First-principles data

Formula & Symmetry & System & Functional & Result \\
\hline
La2FeS4 & P-1, No. 2 & - & r2SCAN+rVV10 & net magnetic moment μ 0.00 μB per atom \\
Sc4ZrN2 & Imm2, No. 44 & - & r²SCAN & maximum on-site magnetic moment 0.50 Bohr magnetons; J_s 0.11 T; magnitude of the spin polarisation P at the Fermi energy 9 %; energy change from FM to the most stable non-FM ordering 7.9 meV per magnetic atom \\
In2SnO4 & P2_1/c, No. 14 & - & PET-MAD, harmonic, on a structure that the potential relaxed and DFT didn't & MLIP-predicted lowest ω_opt(Γ) (< 0 if imaginary) 19 1/cm; highest Γ-point phonon frequency without LO-TO splitting (machine-learning potential) 618 1/cm; MLIP-predicted frequency of the softest cell-doubling mode (negative for an unstable mode) 8 1/cm; frequency of the most unstable phonon mode with a machine-learned interatomic potential (negative, or 0 if all modes are stable) 0 1/cm; MLIP maximum phonon frequency 640 1/cm; first moment of the normalised phonon DOS from a machine-learned potential 306 1/cm \\
zirconyl oxalate & Pnma, No. 62 & - & r2SCAN+rVV10 & enthalpy of formation -2.13 eV/atom \\
Co2IrSn & I4/mmm, No. 139 & - & r²SCAN & net magnetic moment μ 0.00 μB per atom \\
SrSnC & P21/m & - & r²SCAN & volume per atom 25.1 A^3/atom \\
MnRu4 & R-3m, No. 166 & double counting: fixed, bands: pbesol, kelvin: 600 & PBEsol+DMFT at 600 K with a fixed double counting, paramagnetic & DMFT spectral gap in the paramagnetic state 0.0 eV; long-time local moment from DMFT 2.95 Bohr magnetons; instantaneous on-site magnetic moment m_inst (DMFT) 3.31 Bohr magnetons \\
BaMnCoGa2P & P4/nmm & - & r²SCAN & enthalpy of formation -0.53 eV/atom \\
VTlH & P4/nmm, No. 129 & - & r²SCAN & mass density 9.23 g/cc; energy relative to the most stable decomposition products 47 meV/atom; cohesive energy per atom 3.17 eV/atom; total DOS at the Fermi energy 0.25 per eV per atom \\
Be23Si3P14 & Pm, No. 6 & - & r²SCAN & volume per atom 13.5 A^3/atom \\
Cu2BeO3 & I-4m2, No. 119 & - & HSE & calculated E_gap 2.81 eV \\
CrSbO3 & Pnma, No. 62 & - & r2SCAN+U & volume per atom 11.4 A^3/atom \\